DFT results

When B2S2O9 (C2) is calculated with DD-r²SCANH, the theoretical band gap is 11.67 eV.